| Formula | Symmetry | Case | Theory | Remark | Result | lab value |
|---|---|---|---|---|---|---|
| MoFe2Al | I4/mmm | +0.75% biaxial strain in the (001) plane | LDA | - | net moment 0.00 μB per atom | - |
| Cd3ZnS4 | Pm | +1% biaxial strain parallel to (001), zero out-of-plane strain | PBEsol | - | mean electron mass 0.12 electron masses | - |
| ZrTaC2 | P3m1 | - | PET-OMat-S (machine-learned potential) | - | energy of formation -0.82 eV per atom | - |
| GaTe | - | 2D slab | PBEsol | - | ionization potential 5.34 eV | - |
| TaNb3S4Se4 | P3m1 | +3.6% isotropic strain within the (0001) plane | PBE+D3(BJ) | - | volume 21.0 Å³ per atom | - |
| LuAlSi2O7 | C2/c | in the unit cell of LuScSi2O7 | HSE06 | - | calculated band gap 5.57 eV | - |
| SiGe2N4 | R3m | - | HSE06@PBE | - | calculated band gap 3.18 eV | - |
| NaLiB2O4 | I-4 | - | PBE | doubtful | hole mass (harmonic mean over directions) 3.402 m_e | - |
| GeBi2Te4 | - | 2D slab, in-plane εxx = εyy = +1% | r2SCAN | without LO-TO splitting | top optical phonon 150 cm⁻¹ | - |
| MnCoNi | P3m1 | - | LDA | doubtful: it includes the strain energy of another functional's geometry | energy of formation 0.24 eV per atom | - |
| Cs2MnTe2 | Ibam | -4.5% [010] uniaxial strain | SCAN | - | net moment 1.00 μB per atom | - |
| NbN | P63mc | - | PBE | - | density of states within about 0.2 eV of the Fermi level 0.292 states/eV per atom; mean Fermi velocity 3.271 10⁵ m/s | - |
| Ru4IrNi3 | Fmm2 | -1% isotropic strain within the (010) plane | PBEsol | - | lattice constant a 5.211 Å; lattice constant b 8.344 Å; lattice constant c 9.056 Å; density 13.03 g/cm³; mean distance to the nearest neighbour 2.560 Å; shortest distance from Ir to its first shell of neighbours 2.590 Å | - |
| Cd2HgSe3 | P3m1 | - | PBEsol | - | density 6.430 g/cm³; mean distance to the nearest neighbour 2.643 Å; lattice constant a 4.323 Å; lattice constant c 10.57 Å; mean distance from the Hg site to its 4 nearest neighbours 2.655 Å | - |
| InGaN2 | P3m1 | +1% isotropic strain within the (10-10) plane | GFN1-xTB (tight binding) | - | volume 15.2 Å³ per atom | - |
| ZrSnS2Se2 | Cm | +1.2% isotropic strain within the (100) plane | r²SCAN+D3(BJ) | - | lattice constant a 13.55 Å; lattice constant b 3.773 Å; lattice constant c 6.612 Å; density 4.769 g/cm³; mean distance to the nearest neighbour 2.610 Å; shortest distance from Se to its first shell of neighbours 2.680 Å | - |
| C15 MgZn2 | Fd-3m | - | PBEsol | - | density 5.390 g/cm³; mean distance to the nearest neighbour 2.713 Å; lattice constant a 7.257 Å; mean distance from the Mg site to its 16 nearest neighbours 3.042 Å | MgZn2 (η', distorted Ni2In (B8_2) type, P21/m): density 4.34 g/cm³ (density from lattice constants, precipitate in Al-Zn-Mg alloy, electron diffraction) |
| AsGa2AlP4 | P-4m2 | - | PBEsol | - | volume 21.3 Å³ per atom | - |
| rutile SnO2 | - | +1.5% uniaxial deformation along [001], cell otherwise fixed | HSE06@PBE | - | calculated band gap 2.12 eV | unstrained SnO2 (P42/mnm): band gap 3.6 eV (bulk) |
| WMoO6 | P6/mmm | - | PET-OMat-S (machine-learned potential) | - | shear modulus (Hill average) 105.8 GPa; Young's modulus (Hill average) 260.6 GPa; elastic constant C11 345.6 GPa; elastic constant C12 80.43 GPa; elastic constant C13 26.52 GPa; elastic constant C33 502.4 GPa | - |
| AgAl | P-6m2 | -1.6% isotropic strain within the (0001) plane | LDA | doubtful | energy relative to the unstrained cell 4.678 meV/atom | - |
| CaZrCo10 | P6/mmm | - | PBE | - | volume 13.4 Å³ per atom | - |
| WSeTe | - | 2D slab, in-plane εxx = εyy = +0.5% | HSE06 | - | calculated band gap 1.91 eV | - |
| Sn2SiGeSe8 | Imm2 | - | PBEsol | - | volume 24.8 Å³ per atom | - |